Computed values

* amorphous InGaZnO4 of low density (4.75 g/cm³), O atom (of a hydroxyl; neighbours Zn at 1.91 Å (which has 3 O), Ga at 1.95 Å (4 O); H at 0.972 Å; 0.97 Å from the defect) at interstitial H (charge +1; as a hydroxyl; nearest metals Zn at 2.4 Å, Ga at 2.5 Å, Zn at 2.7 Å, Zn at 3.3 Å and Zn at 3.3 Å): LAK ΔSCF on r2SCAN geometries (remark: a learned potential made the glass; includes a lasting rearrangement of the glass; without the cell's charged background, about 0.2 eV higher per unit of positive charge) O 1s core-level binding energy shift relative to the O average in the defect-free film 2.24 eV